Computed values

Compound & Symmetry & Method & D_calc [g/cc] & Energy relative to the most stable decomposition products [meV atom⁻¹] & Atomisation energy per atom [eV per atom] \\
\hline
NaBa4Al2B8O18Cl3 & P42nm & r²SCAN & 3.66 & -14 & 6.28 \\